First-principles data

Q: What does MACE-MPA-0 (machine-learned potential) give for RbIrAsO$_6$ (P312)?
A: The softest optical mode frequency at q = 0 (negative if unstable) is 58.62 1/cm.

Q: What does PET-OMAD-S (machine-learned potential) give for HfScCu$_2$Si$_2$ (P2$_1$/m)?
A: The softest optical mode frequency at q = 0 (negative if unstable) is 70.75 1/cm.

Q: What does PET-MAD-S 1.6 (machine-learned potential) give for YPdCd (P$\bar{6}$2m)?
A: The softest optical mode frequency at q = 0 (negative if unstable) is 66.40 1/cm.

Q: What does DFT-PBEsol give for HfCo$_5$ (F$\bar{4}$3m)?
A: The softest optical mode frequency at q = 0 (negative if unstable) is 124.1 1/cm.